Task: estimate the GGA-PBEsol result for La3AsO6 in R-3.
Answer: elastic constant C33 132.9 GPa, elastic constant C44 36.10 GPa, highest zone-centre vibration of the computed cell 486.3 cm⁻¹, Poisson's ratio (Hill average) 0.358, longitudinal speed of sound in a polycrystal 5.408 km/s and transverse speed of sound in a polycrystal 2.545 km/s

Task: estimate the r2SCAN meta-GGA result for tetragonal Al2Co3Zn in P4/mmm, tetragonal.
Answer: density 7.262 g/cm³, mean distance to the nearest neighbour 2.434 Å, lattice constant a 2.825 Å, lattice constant c 8.485 Å and mean distance from the Zn site to its 14 nearest neighbours 2.619 Å

Q: What does WC give for rhombohedral PtRu3La2 in R-3m, rhombohedral?
A: The density of states within about 0.2 eV of the Fermi level is 0.737 states/eV per atom.

Q: What does SCAN0 give for Mg2Cd3S5 in R-3m (-1% biaxial strain in the (10-10) plane)?
A: The calculated band gap is 3.04 eV.